| compound | space group | system | theory | result |
|---|---|---|---|---|
| HfZr3NbN5 | I4mm, no. 107 | - | HSE06 hybrid DFT | density of states within about 0.4 eV of the Fermi level 0.291 states/eV per atom |
| Ba2Mg4GaSn3 | C222, no. 21 | cadmium substitutional on magnesium (site 2 of 3), 1-in-12 replacement | GAM | density of states within about 0.4 eV of the Fermi level 0.374 states/eV per atom |
| WMoSi4C6 | P3m1, no. 156 | aluminum substitutional on silicon (site 1 of 4), 1-in-16 replacement | HSE06 hybrid DFT | density of states within about 0.4 eV of the Fermi level 0.196 states/eV per atom |
| RuCo | R-3m, no. 166 | silver substitutional on ruthenium (next to 6 Co and 6 Ru), 25% Ag doping | DFT (PBEsol) | density of states within about 0.4 eV of the Fermi level 1.226 states/eV per atom; spin polarisation near the Fermi level -23.82 %; net spin moment of the cell 5.519 μB; largest spin moment on one atom 1.741 μB |
| Pt3Pd7 | P-1, no. 2 | gold substitutional on palladium (site 1 of 4), 1-in-21 replacement | HISS | density of states within about 0.4 eV of the Fermi level 0.998 states/eV per atom |
| IrAl3 | P6_3/mmc, no. 194 | - | SG4 | density of states within about 0.4 eV of the Fermi level 0.231 states/eV per atom |
| HfTi4C2N3 | C2/m | neutral N vacancy (next to 1 Hf and 5 Ti), 30-atom cell | DFT (PBEsol) | density of states within about 0.4 eV of the Fermi level 0.328 states/eV per atom |
| Nb3VMo2Si4 | Amm2 | - | DFT (PBEsol) | density of states within about 0.4 eV of the Fermi level 0.686 states/eV per atom; energy of mixing from Nb2MoSi2 and V2MoSi2 in the P4/mbm structure 12.61 meV/atom |